When the Zn5S2Se2Te (0 1 0) surface [Imm2] (8.0 Å thick) is calculated with DFT (r2SCAN), the E_vac − E_VBM is 5.43 eV.